Task: estimate the r²SCAN result for LiTlCu2O4 (P42/mmc).
Answer: enthalpy of formation -0.91 eV/atom